Computed values

r²SCAN+U gives yttrium uranium oxide (YU2O6) (space group Imm2, no. 44) a net magnetization of 0.0 μB per atom. DFT (r2SCAN) gives MoCo5Ga4 (space group P4/mmm) a net magnetization of 0.0 μB per atom. DFT (r2SCAN) gives the Ba-Ca-Rh compound BaCa3Rh (space group Pmma, no. 51) a net magnetization of 0.1 μB per atom. r²SCAN+rVV10 gives manganese aluminum telluride (MnAl2Te4) (space group I-42m, no. 121) a net magnetization of 0.0 μB per atom. DFT (r2SCAN) predicts that the V-Co compound VCo5 (space group Cmmm, no. 65) has a net magnetization of 1.1 μB per atom. r²SCAN+rVV10 predicts that Rb2Cr2UTe6 (space group C2/m) has a net magnetization of 0.7 μB per atom. DFT (r2SCAN) predicts that actinium manganese osmium germanide (AcMnOsGe2) (space group I-4m2, no. 119) has a net magnetization of 0.6 μB per atom. r²SCAN+U+rVV10 gives Na2Co(H2P2O7)2·4H2O (space group P21/m, no. 11) a net magnetization of 0.0 μB per atom. DFT (r2SCAN) predicts that Li2Ba3TaO6 (space group P-3m1) has a net magnetization of 0.1 μB per atom. DFT (r2SCAN) predicts that K4IrO6 (space group R-3c) has a net magnetization of 0.1 μB per atom. r²SCAN+U predicts that cerium nickel uranium oxide (CeNiUO6) (space group P-31c, no. 163) has a net magnetization of 0.2 μB per atom. DFT (r2SCAN) gives yttrium gallium germanide (Y5Ga2Ge2) (space group Cmce, no. 64) a net magnetization of 0.0 μB per atom. DFT (r2SCAN) gives the Co-Ag-Zn compound Co2AgZn3 (space group Cmmm, no. 65) a net magnetization of 0.5 μB per atom. r²SCAN+U gives potassium thallium plutonium bromide (KTlPu2Br8) (space group P2/m, no. 10) a net magnetization of 0.0 μB per atom. DFT (r2SCAN) gives CsCl-type MnRh a net magnetization of 0.0 μB per atom. DFT (r2SCAN) predicts that Ti6CuZn (space group P4/mmm) has a net magnetization of 0.0 μB per atom. r²SCAN+U+rVV10 predicts that cesium plutonium vanadium chloride (CsPuVCl6) (space group P312, no. 149) has a net magnetization of 0.2 μB per atom. r²SCAN+U gives cadmium chromium fluoride (CdCrF5) (space group C2/c, no. 15) a net magnetization of 0.0 μB per atom. r²SCAN+rVV10 gives C20H22Cl2CuN2O2 (space group P-1, no. 2) a net magnetization of 0.0 μB per atom. DFT (r2SCAN) gives the V-Ga compound V5Ga (space group Cmmm, no. 65) a net magnetization of 0.0 μB per atom. DFT (r2SCAN) predicts that zirconium nickel phosphide (ZrNi2P2) (space group P-3m1, no. 164) has a net magnetization of 0.0 μB per atom. r²SCAN+U predicts that Li4Fe2O5 (space group Cmmm) has a net magnetization of 0.0 μB per atom. r²SCAN+U+rVV10 predicts that Br2CrFIn (space group P4/mmm, no. 123) has a net magnetization of 0.0 μB per atom. DFT (r2SCAN) predicts that Ni4PtGa (space group Imma) has a net magnetization of 0.4 μB per atom. DFT (r2SCAN) gives the Sc-Zr-Ni compound Sc3Zr2Ni2 (space group C2/m, no. 12) a net magnetization of 0.0 μB per atom. r²SCAN+rVV10 gives C17H14BrMnN2O4S (space group P-1) a net magnetization of 0.0 μB per atom. DFT (r2SCAN) gives hafnium vanadium germanide (HfVGe) (space group I4/mmm, no. 139) a net magnetization of 0.0 μB per atom. DFT (r2SCAN) predicts that barium lanthanum ruthenium oxide (Ba2LaRuO6) (space group R-3, no. 148) has a net magnetization of 0.0 μB per atom. r²SCAN+U gives cesium thallium neptunium bromide (CsTl2NpBr8) (space group P2/m, no. 10) a net magnetization of 0.2 μB per atom. DFT (r2SCAN) predicts that ytterbium bismuth oxide (Yb4Bi3O12) (space group P1, no. 1) has a net magnetization of 0.0 μB per atom. r²SCAN+rVV10 gives Cl4O3Tc2 (space group C2/m, no. 12) a net magnetization of 0.0 μB per atom. r²SCAN+U+rVV10 predicts that Br2F4Rb2W (space group I4/mmm, no. 139) has a net magnetization of 0.0 μB per atom.